DFT results

We ran r²SCAN on MgFeIr4Ga2 in P4/mmm and found that its plasma energy is 4.64 eV, its rms band velocity at the Fermi level is 8.39 ×10⁵ m/s, its ρ0 × λ is 20.2 ×10⁻¹⁶ Ω m², its smallest principal plasma frequency is 4.02 eV, its maximum plasma frequency is 4.92 eV and its product of resistivity and electron mean free path along the most favourable axis is 18.2 ×10⁻¹⁶ Ω m².

When triclinic Cr2F12Mg in P-1 is calculated with r2SCAN+U+rVV10 shifted to the HSE06 gap, the RI at 589 nm (50° from the c axis) is 1.80, the RI at 589 nm (41° from the c axis) is 1.82 and the index of refraction at 589 nm along a principal axis tilted 28° from a is 1.87.

We ran r2SCAN+rVV10 on triclinic C10H18Cu2N4O10 in P-1 and found that its elastic tensor component C24 is 0.9 GPa, its elastic tensor component C25 is -3.4 GPa, its elastic tensor component C26 is -4.7 GPa, its elastic tensor component C34 is 7.9 GPa, its elastic tensor component C35 is -1.4 GPa and its elastic tensor component C36 is -3.9 GPa.

When hexagonal GeIn3PtRhY3 in P-6 is calculated with r²SCAN, the Ge 4p PDOS at EF (states/eV/Ge atom) is 0.20.

We ran r²SCAN on rhombohedral AuBa6NPt2 in R3 and found that its n(N 2p) per atom summed over filled states is 4.7 and its barycentre of the filled part of the N 2p band referenced to the Fermi energy is -1.66 eV.

When ZnMnSiO5 in P-1 is calculated with r2SCAN+U, the B0 is 136 GPa.

We ran r²SCAN on LaRuSi2 in P21/m and found that its R(450 nm) is 44 %, its R(550 nm) is 44 %, its R(633 nm) is 45 % and its R(650 nm) is 45 %.

We ran r2SCAN+U on cubic F6HfNi in Fm-3m and found that its heat of formation is -3.40 eV per atom.

When trigonal Ba2Bi2Ca in P-3m1 is calculated with r2SCAN+rVV10, the G-modulus is 8.9 GPa, the Young's modulus E is 24.2 GPa, the Poisson coefficient is 0.35, the density is 5.73 g/cc, the B is 27.5 GPa and the universal anisotropy factor AU is 4.0.

We ran r2SCAN+U on tetragonal CoGaNiO4 in P4122 and found that its spacing between the uppermost valence band and the next one of like spin is 0.00 eV.

When Y3Ga3Si2 in Cmcm is calculated with r²SCAN, the n(Y 4d) per atom summed over filled states is 2.2, the barycentre of the filled part of the Y 4d band referenced to the Fermi energy is -2.28 eV, the n(Ga 4s) per atom summed over filled states is 1.0, the barycentre of the filled part of the Ga 4s band referenced to the Fermi energy is -7.41 eV, the n(Ga 4p) per atom summed over filled states is 2.3 and the barycentre of the filled part of the Ga 4p band referenced to the Fermi energy is -3.34 eV.

We ran r²SCAN on trigonal Ni8Zn3Zr in P3m1 and found that its heat of formation is -0.18 eV per atom.